Simulation summary

DFT-LDA predicts that V₂WMo₂ [R3̄m] has a density of states within about 0.2 eV of the Fermi energy of 0.592 states/eV per atom.

HSE gives AuAg₃ [I4/mmm] a density of states within about 0.2 eV of the Fermi energy of 0.228 states/eV per atom and an average vF of 14.88 10⁵ m/s.

SCAN+rVV10 gives Pt₅Zn [Cmmm] a density of states within about 0.2 eV of the Fermi energy of 0.718 states/eV per atom.

DFT-LDA gives HfPd [P4/nmm] a density of states within about 0.2 eV of the Fermi energy of 0.872 states/eV per atom.

HSE predicts that AgAl3 [Cmcm] has a density of states within about 0.2 eV of the Fermi energy of 0.293 states/eV per atom.

r²SCAN-L gives HfRhNiSn [F4̄3m] a density of states within about 0.2 eV of the Fermi energy of 0.665 states/eV per atom and an average vF of 3.472 10⁵ m/s.

mBEEF predicts that HfMo [Cmm2] has a density of states within about 0.2 eV of the Fermi energy of 1.065 states/eV per atom.

GGA-PBEsol predicts that Li₂LaS₃ [P3̄m1] has a density of states within about 0.2 eV of the Fermi energy of 0.749 states/eV per atom, an elastic stiffness c11 of 74.35 GPa, an elastic stiffness c12 of 36.48 GPa, an elastic stiffness c13 of 29.66 GPa, an elastic stiffness c33 of 46.89 GPa and an elastic stiffness c44 of -13.15 GPa.

r²SCAN+rVV10 gives Cu₇Si [Fm3̄m] (+1% strain along the [110] axis, no transverse cell relaxation) a density of states within about 0.2 eV of the Fermi energy of 0.257 states/eV per atom, a strain energy of 0.977 meV atom⁻¹ and a uniaxial stress σ (positive in tension) of 2.724 GPa.

WC gives Nb2BAs [P63/mmc] a density of states within about 0.2 eV of the Fermi energy of 0.301 states/eV per atom.

r²SCAN+SOC predicts that Mg₂Pd₃Sb [P3̄m1] ((0001)-plane biaxial strain: -1.2%) has a density of states within about 0.2 eV of the Fermi energy of 0.327 states/eV per atom, a strain energy of 3.352 meV atom⁻¹ and a mean in-plane stress σ∥ (positive = tensile) of -2.762 GPa.

WC gives Mo₃Pb [Pm3̄n] a density of states within about 0.2 eV of the Fermi energy of 0.655 states/eV per atom.

HSE gives tetragonal MoB ((100)-plane biaxial strain: +0.8%) a density of states within about 0.2 eV of the Fermi energy of 0.261 states/eV per atom, a strain energy of 2.776 meV atom⁻¹ and a mean in-plane stress σ∥ (positive = tensile) of 5.465 GPa.

r²SCAN+D3(BJ)-ATM predicts that Ge₂Sn₄SiC [Amm2] (-1.6% [100] uniaxial strain) has a density of states within about 0.2 eV of the Fermi energy of 0.138 states/eV per atom, a strain energy of 1.736 meV atom⁻¹ and a uniaxial stress σ (positive in tension) of -1.346 GPa.

r²SCAN+SOC predicts that CrS [P6₃/mmc] (remark: not the ground state) has a density of states within about 0.2 eV of the Fermi energy of 0.415 states/eV per atom, a highest spin moment of any atom of 3.827 Bohr magnetons and a maximum magnitude of the site-projected orbital moment of 0.018 Bohr magnetons. Experimentally, CrS (monoclinic, C2/c) has an ordered moment of 3.4 μB (for Cr, neutron diffraction).

GGA-PBEsol gives Sn₂Cd₃S₂Te₃ [C2/m] (with the lattice vectors of Sn₂Ge₃S₂Te₃) a density of states within about 0.2 eV of the Fermi energy of 0.139 states/eV per atom.

DFT-LDA predicts that Ga₂Al₂N₃Sb [P3m1] (pressure: 5 GPa) has a density of states within about 0.2 eV of the Fermi energy of 0.154 states/eV per atom.

r²SCAN gives Ca2AgCd [P4/mmm] (on the lattice of Ca2AgIn) a density of states within about 0.2 eV of the Fermi energy of 0.730 states/eV per atom, an average vF of 5.711 10⁵ m/s, a ħω_p (directional average) of 6.202 eV, an ab-plane unscreened plasma frequency of 6.309 eV, a c-axis unscreened plasma energy of 5.984 eV and a ρ × λ (directional average) of 10.17 10⁻¹⁶ Ω m².

HSE gives CaPtGa₆ [P4/mmm] a density of states within about 0.2 eV of the Fermi energy of 0.242 states/eV per atom.

SCAN gives AgPt [P4/nmm] a density of states within about 0.2 eV of the Fermi energy of 0.811 states/eV per atom and an average vF of 4.335 10⁵ m/s.

HSE predicts that SrRu₂Ga₃ [P6/mmm] has a density of states within about 0.2 eV of the Fermi energy of 0.359 states/eV per atom.

HSE predicts that CaTiPt₂In [I4̄m2] has a density of states within about 0.2 eV of the Fermi energy of 0.730 states/eV per atom, an elastic stiffness c11 of 96.26 GPa, an elastic stiffness c12 of 115.7 GPa, an elastic stiffness c13 of 100.8 GPa, an elastic stiffness c33 of 192.4 GPa and an elastic stiffness c44 of 16.81 GPa.

GGA-PBEsol predicts that Nb₂Cu [I4/mcm] has a density of states within about 0.2 eV of the Fermi energy of 0.878 states/eV per atom.

BLYP gives Cd₄SnTe₅ [R3̄m] a density of states within about 0.2 eV of the Fermi energy of 0.233 states/eV per atom.